DFT results

r2SCAN run on tetragonal HfScC2 (P4/nmm) finished: magnetic moment = 0.00 Bohr magnetons per atom
r2SCAN run on NpZrC2 (P4/nmm) finished: magnetic moment = 0.00 Bohr magnetons per atom
r2SCAN run on orthorhombic NiCo2 (Pnma) finished: magnetic moment = 1.46 Bohr magnetons per atom
PBEsol run on CsCl-type LaHg (Pm-3m) (remark: the magnetic order is undecided) finished: magnetic moment = 0.14 Bohr magnetons per atom
r2SCAN run on rhombohedral Ca2NCl (calcium nitride chloride) (R-3m) finished: magnetic moment = 0.00 Bohr magnetons per atom
r2SCAN run on hexagonal La2GeTe (P63/mmc) finished: magnetic moment = 0.00 Bohr magnetons per atom
r2SCAN run on tetragonal TlCu2La2 (P4/mbm) finished: magnetic moment = 0.00 Bohr magnetons per atom
r²SCAN+rVV10 run on rhombohedral FeAgRb2Cl6 (R-3m) finished: magnetic moment = 0.00 Bohr magnetons per atom
r²SCAN+D4 run on monoclinic P3N3Br10 (Cm) finished: magnetic moment = 0.00 Bohr magnetons per atom
r2SCAN run on U5BN4 (I4/m) (remark: the magnetic order is undecided) finished: magnetic moment = 0.04 Bohr magnetons per atom
r2SCAN run on orthorhombic AuPdLa (Pnma) finished: magnetic moment = 0.00 Bohr magnetons per atom
r²SCAN+U run on orthorhombic CoHgO2 (Fdd2) finished: magnetic moment = 0.00 Bohr magnetons per atom
PBE run on orthorhombic CsSrCl3 (cesium strontium chloride) (Cmcm) finished: magnetic moment = 0.00 Bohr magnetons per atom
PBE run on hexagonal Be13Cu2Sc3 (P6/mmm) finished: magnetic moment = 0.00 Bohr magnetons per atom
r2SCAN run on tetragonal Ir2CoFe (P4/mmm) finished: magnetic moment = 0.00 Bohr magnetons per atom
HSEsol run on tetragonal Hg2GeSe4 (I-42m) finished: magnetic moment = 0.00 Bohr magnetons per atom